compound	space group	case	functional	result
thortveitite-type cadmium pyrovanadate	-	-3.6% biaxial strain in the (001) plane	DFT (r2SCAN)	longest O–X distance (X = first-shell neighbor) 1.755 angstrom; strain perpendicular to the (001) plane 4.494 %
VTi2WO8	C2/m	-0.5% biaxial strain in the (010) plane	DFT-PBE	longest O–X distance (X = first-shell neighbor) 2.042 angstrom; strain perpendicular to the (010) plane 0.371 %
Zr2TiPb3O9	Cmmm	-	DFT (r2SCAN)	longest O–X distance (X = first-shell neighbor) 2.188 angstrom
Sn2OF2	C2/m	+1% biaxial strain in the (001) plane	rev-vdW-DF2	longest O–X distance (X = first-shell neighbor) 2.126 angstrom; strain perpendicular to the (001) plane -0.737 %